DFT results

In-Zn-O in the amorphous phase (In:Zn at. ratio 1:3), O atom (bonded to 1 In and 3 Zn at 1.96 to 2.37 Å), sample 6, generated by quenching, no defect introduced
functional: r²SCAN with semicore states
remark: such values missed their lab check; a learned potential made the glass
¹⁷O quadrupole coupling constant (C_Q): -1.87 MHz

am-Ga2O3, O atom (bonded to 4 Ga; 3.47 Å from the defect) at an O vacancy (charge 0; the missing O was bonded to 3 Ga; nearest metals Ga at 1.4 Å, Ga at 1.8 Å, Ga at 2.2 Å, Ga at 2.8 Å and Ga at 3.0 Å)
functional: LAK on r²SCAN geometries
remark: such values missed their lab check; a learned potential made the glass
¹⁷O quadrupole coupling constant (C_Q): 2.27 MHz

non-crystalline In–Ga–Zn oxide with [In]:[Ga]:[Zn] = 2:3:1, O atom (bonded to 1 Ga and 2 Zn; 2.67 Å from the defect) at an O vacancy holding two H (charge 0; as two H on metals; the missing O was bonded to 2 In and 1 Ga; nearest metals Ga at 1.8 Å, In at 2.1 Å, In at 2.5 Å, Ga at 3.0 Å and Zn at 3.0 Å)
functional: r²SCAN
remark: such values missed their lab check; a learned potential made the glass
¹⁷O quadrupole coupling constant (C_Q): 5.83 MHz
electric field gradient asymmetry parameter: 0.52

Ga-Zn-O in the amorphous phase (Ga:Zn at. ratio 1:1), O atom (bonded to 3 Ga at 1.83 to 1.90 Å), sample 6, generated by quenching, no defect introduced
functional: LAK on r²SCAN geometries
remark: such values missed their lab check; a learned potential made the glass
¹⁷O quadrupole coupling constant (C_Q): 5.24 MHz

a-InGaZnO4 model prepared by cooling at 3 K/ps, O atom (bonded to 4 In; 3.82 Å from the defect) at an O vacancy holding two H (charge +2; as one H on metal and a hydroxyl; the missing O was bonded to 2 In and 2 Zn; nearest metals In at 2.1 Å, In at 2.1 Å, Zn at 2.2 Å, Zn at 2.5 Å and Ga at 3.4 Å)
functional: HSE06 on r²SCAN geometries
remark: such values missed their lab check; a learned potential made the glass; the sign means little, as η is near 1
¹⁷O quadrupole coupling constant (C_Q): 1.20 MHz

non-crystalline In–Ga–Zn oxide with [In]:[Ga]:[Zn] = 3:1:1, O atom (neighbours In at 2.04 Å (which has 6 O), In at 2.10 Å (5 O), In at 2.10 Å (6 O); 2.81 Å from the defect) at an O vacancy holding one H (charge +1; as H on metal; the missing O was bonded to 2 In, 1 Ga and 1 Zn; nearest metals Ga at 1.7 Å, In at 2.2 Å, In at 2.3 Å, Zn at 2.7 Å and Ga at 3.2 Å)
functional: HSE06 on r²SCAN geometries
remark: such values missed their lab check; a learned potential made the glass; includes a lasting rearrangement of the glass
¹⁷O quadrupole coupling constant (C_Q): 4.77 MHz
electric field gradient asymmetry parameter: 0.72

Ga-Zn-O in the amorphous phase (Ga:Zn at. ratio 5:1), O atom (bonded to 3 Ga and 1 Zn at 1.88 to 2.33 Å), sample 4, generated by quenching, no defect introduced
functional: LAK on r²SCAN geometries
remark: such values missed their lab check; a learned potential made the glass
¹⁷O quadrupole coupling constant (C_Q): 3.47 MHz

In-Zn-O in the amorphous phase (In:Zn at. ratio 1:2), O atom (bonded to 1 In and 4 Zn; 2.44 Å from the defect) at interstitial H (charge +1; as a hydroxyl; nearest metals Zn at 2.4 Å, Zn at 2.5 Å, Zn at 2.6 Å, Zn at 2.7 Å and In at 2.7 Å)
functional: LAK on r²SCAN geometries
remark: such values missed their lab check; a learned potential made the glass
¹⁷O quadrupole coupling constant (C_Q): 2.38 MHz

non-crystalline In–Ga–Zn oxide with [In]:[Ga]:[Zn] = 1:3:6, O atom (bonded to 1 Ga and 2 Zn; 3.12 Å from the defect) at an O vacancy holding one H (charge +1; as H on metal; the missing O was bonded to 1 Ga and 3 Zn; nearest metals Zn at 1.7 Å, Zn at 2.1 Å, Ga at 2.7 Å, Zn at 2.7 Å and Ga at 3.5 Å)
functional: r²SCAN
remark: such values missed their lab check; a learned potential made the glass
¹⁷O quadrupole coupling constant (C_Q): 3.56 MHz
electric field gradient asymmetry parameter: 0.53

Ga-Zn-O in the amorphous phase (Ga:Zn at. ratio 1:2), O atom (bonded to 1 Ga and 2 Zn; 2.97 Å from the defect) at interstitial H (charge -1; as H on metal; nearest metals Zn at 1.6 Å, Zn at 1.6 Å, Ga at 3.0 Å, Zn at 3.5 Å and Zn at 3.6 Å)
functional: HSE06 on r²SCAN geometries
remark: such values missed their lab check; a learned potential made the glass; usually not the lowest form at this charge; includes a lasting rearrangement of the glass
¹⁷O quadrupole coupling constant (C_Q): 4.52 MHz

amorphous In-Ga oxide (In:Ga = 1:2), O atom (bonded to 2 In and 1 Ga; 3.47 Å from the defect) at an O vacancy (charge 0; the missing O was bonded to 2 Ga; nearest metals Ga at 1.6 Å, Ga at 1.7 Å, Ga at 2.6 Å, In at 3.3 Å and In at 3.5 Å)
functional: r²SCAN
remark: such values missed their lab check; a learned potential made the glass
¹⁷O quadrupole coupling constant (C_Q): 5.79 MHz
electric field gradient asymmetry parameter: 0.41

non-crystalline In–Ga–Zn oxide with [In]:[Ga]:[Zn] = 1:1:2, O atom (bonded to 1 Ga and 2 Zn; 3.42 Å from the defect) at an O vacancy holding two H (charge +2; as one H on metal and a hydroxyl; the missing O was bonded to 1 In, 1 Ga and 2 Zn; nearest metals Zn at 2.0 Å, Zn at 2.0 Å, In at 2.2 Å, Ga at 2.4 Å and Zn at 3.4 Å)
functional: r²SCAN
remark: such values missed their lab check; a learned potential made the glass
¹⁷O quadrupole coupling constant (C_Q): 4.47 MHz
electric field gradient asymmetry parameter: 0.38